First-principles data

At the r2SCAN+rVV10 level, one Re atom on free-standing pristine monolayer GaS (where it lands) (remark: this method missed its lab check) shows an atom–sheet distance, measured from the sheet's mid-plane of 4.14 Å.

According to HSE06, Co on Hf's site in HfZrO4 (space group Pc) (an ordered alloy, in its lowest form at each charge) (remark: the supercell may bias an open shell's anisotropy; not checked against measurements) has a P$_{min}$ (q = -1, E$_{F}$ at VBM), lowest principal value of the elastic dipole tensor P$_{ij}$ (P > 0 for expansion) of -4.3 eV, an elastic dipole tensor, middle principal component, q = -1, E$_{F}$ at VBM, positive if the defect expands the lattice of -2.5 eV and a largest eigenvalue of the defect force-dipole tensor at charge -1, with the Fermi level at the valence band edge (positive when the defect expands the lattice) of 3.5 eV.

At the rev-vdW-DF2 level, an ordered monolayer of the sulfonic acid C6H6O3S (R-SO3H → RSO3* + H*, R = phenyl, H* on a surface anion) on bare (0001)-oriented α-Al$_{2}$O$_{3}$ substrate (Γ = 5.11 molecules nm⁻², 2/cell) (remark: not checked against measurements; includes a rearrangement of the surface) shows a reaction energy per molecule relative to the uncoated surface and gas-phase molecules (negative = favorable) of -2.69 eV and a SAM formation energy per area vs the unfunctionalized surface and gas-phase precursor (favorable when negative) of -13.7 eV/nm².

According to r²SCAN, charge-compensated La-doped tetragonal ZrO$_{2}$ (P42/nmc) with La on 18.8% of cation sites and vacancies on 4.69% of O sites (cell and ions relaxed to zero stress, single Zr$_{26}$La$_{6}$O$_{61}$ SQS cell) (remark: the same calculation in r2SCAN+rVV10 missed its lab check; the tetragonal cell is distorted, and is tetragonal only on average; nearer to cubic than to tetragonal) has an E − E$_{mono}$ of -87.4 meV per formula unit.

According to r²SCAN, a pair of carbon and nitrogen interstitials in Al$_{2}$Cu (space group I4/mcm, No. 140) (θ phase, 96-atom host supercell, pair separation 2.78 Å, 2 common host neighbors, C coordinated by 4 Al and N by 4 Al) has a relaxation volume change ΔV$_{rel}$ on pairing of 2.0 Å³, a max. displacement of a matrix atom of 0.21 Å, a minimum C-Al distance of 1.93 Å and a minimum N-Al distance of 1.83 Å.

According to optB88-vdW//rev-vdW-DF2, Mo(110) slab with a SiF adsorbate layer (cell cross-section 1.12 nm^2) (remark: lies above a mixture of thinner and denser layers in rev-vdW-DF2) has an adlayer formation energy per adsorbate at 5.3 nm⁻², from HF(g), SiH$_{4}$(g) and H$_{2}$(g) of -2.54 eV.

At the ωB97M-V//ωB97X-D3(BJ) level, the gas-phase dissociation MoCp2Cl⁻ → MoCp2 + Cl⁻ (remark: not checked against measurements) shows a 0 K dissociation energy of 0.94 eV.

According to transition-state theory on rev-vdW-DF2//r2SCAN+rVV10, the ligand transfer F* + AlCl(CH3)2 → CH3* + AlFCl(CH3), which hands CH3 to a top In atom (originally bonded to 3 O and 3 F) on fluorinated bixbyite In2O3(111), with 3.4 F per nm² (1.78 nm² cell) (remark: r2SCAN+rVV10 missed its lab check on barriers; a higher saddle may lie on the way; the barrier may be largely the molecule's release from another site; the products lie above the transition state) has a log10(k/s⁻¹) from the adsorbed state at 150 °C of -6.7, a log10(k/s⁻¹) from the adsorbed state at 250 °C of -3.1 and a log10(k/s⁻¹) from the adsorbed state at 350 °C of -0.6.

At the a collision-limit estimate on r2SCAN-D4//PBE0-D3(BJ) level, the gas-phase reaction HfEt(OMe)3 → HfEt(OMe)2 + OMe (remark: not checked against measurements) shows a common logarithm of an upper bound on the high-pressure-limit rate constant in s⁻¹ at 200 °C of -34.4, a common logarithm of an upper bound on the high-pressure-limit rate constant in s⁻¹ at 300 °C of -24.9 and a common logarithm of an upper bound on the high-pressure-limit rate constant in s⁻¹ at 400 °C of -18.2.

At the r2SCAN-D4//PBE0-D3(BJ) level, the gas-phase reaction GeCl3(StBu) → GeCl3 + StBu (remark: not checked against measurements) shows a bond dissociation enthalpy (BDE) at 298 K of 282.5 kJ/mol.

At the r²SCAN level, C migration by the interstitial mechanism in TiAl3 (space group I4/mmm) (at the highest saddle for diffusion in three dimensions, C next to 1 Ti and 3 Al) shows a Bader charge on C of -2.55 e and a C Bader volume of 16.6 Å³.

According to r2SCAN+rVV10 with PBEsol's Born charges and ε∞, rutile TiO2 ((111) film strained 25% of the way to the lattice of IrO2, space group C2/m, the ideal rutile cell's axes a ≤ b, single domain at 0 K and fixed strain) (remark: this method missed its lab check; its symmetry isn't settled; undoped rutile TiO2 comes out much too soft) has a lowest principal static dielectric constant of 169, an intermediate principal static dielectric constant of 279 and a maximum principal static relative permittivity of 427.

According to HSE06 (partly with r2SCAN force constants) + T-matrix and Boltzmann transport, indium on the aluminum site in cubic AlSb (neutral, defect concentration 1 × 10²⁰ cm⁻³) (remark: the same calculation in r2SCAN missed its lab check) has a mean rate of pure mass-difference scattering of phonons by defects at 0.5 THz of 0.035 ns⁻¹, a mean rate of pure mass-difference scattering of phonons by defects at 1 THz of 0.91 ns⁻¹, a mean rate of pure mass-difference scattering of phonons by defects at 1.5 THz of 18 ns⁻¹, a mean rate of pure mass-difference scattering of phonons by defects at 2 THz of 35 ns⁻¹ and a mean rate of pure mass-difference scattering of phonons by defects at 3 THz of 17 ns⁻¹.

At the r2SCAN+rVV10 level, (Bi, F) co-doped rutile TiO$_{2}$ with 1 Bi replacing Ti and 1 F replacing O in 8 formula units (lowest-energy configuration in the search, zero-stress geometry, symmetry Cm, a ≤ b along the parent rutile axes) (remark: this method missed its lab check; undoped rutile TiO2 comes out much too soft) shows a soft TO mode frequency for E ∥ a of 210 cm-1, a soft phonon frequency for polarization along b of 210 cm-1, a soft phonon frequency for polarization along c of 143 cm-1, a proportion of the ionic dielectric response along a arising from the soft phonon of 0.50, a b-axis soft-mode contribution normalized to the b-axis ionic dielectric constant of 0.50 and a Δε$_{soft}$/ε$_{ion}$ along c of 0.16.

According to r²SCAN, an O atom (bonded to 1 In and 2 Ga; 3.24 Å from the defect) at an O vacancy holding one H (charge -1; as H on metal; the missing O was bonded to 4 In; nearest metals In at 2.0 Å, In at 2.1 Å, In at 2.2 Å, In at 2.8 Å and Ga at 3.3 Å) in amorphous indium gallium oxide with an atomic In:Ga ratio of 1:2 (remark: such values missed their lab check; a learned potential made the glass; metals trap two of the electrons, and in HSE06 such forms are almost never as stable as charge +1) has a ¹⁷O quadrupole coupling C_Q (eQV_zz/h) of 5.20 MHz and an EFG asymmetry parameter η of 0.10.

According to PBEsol, polar orthorhombic (Pca21) HfO2 with Zr on 25% of the cation sites, with the dopants filling adjacent cation planes in turn, normal to the polar phase's a axis (stress-free, Hf24Zr8O64 cell, uniform polarization reversal with the polar and spacer layers swapping roles) (remark: not checked against measurements) has a reaction energy of polarization switching, E$_{final}$ − E$_{initial}$, without dopant rearrangement of 0.0 meV per formula unit and a spontaneous polarization P$_{s}$ (half the switched charge along c) of 54.5 μC/cm².